Calculated properties

Q: What does r2SCAN+rVV10 give for a gain peak (mostly the bend of OH bonded to Si) in the infrared difference spectrum (after less before, reacting groups only, field normal to the surface, 20 cm-1 line width) of the step O-SiMe3* + SiH2(NEt2)2 → O-SiH2(NEt2)* + SiMe3(NEt2) (earlier: SiMe3(NMe2) binds at O-H and loses NMe2 as HNMe2) on Q³ α-cristobalite SiO$_2$(101) surface (4.9 SiOH nm⁻²) (A$_{cell}$ = 1.6 nm²) (remark: such values missed their lab check in r2SCAN+rVV10; the product may have lower forms)?
A: The harmonic frequency is 1033 cm^-1.